r2SCAN on HSE06 geometries run on rutile GeO2 in P42/mnm, Si on Ge's site next to a vacancy of O, charge +1, spin 1/2, about C2v symmetry (remark: this charge is never the stable one) finished: spin population summed over all Ge atoms = 0.52 electrons, spin population summed over all O atoms = 0.46 electrons, spin population summed over all Si atoms = 0.03 electrons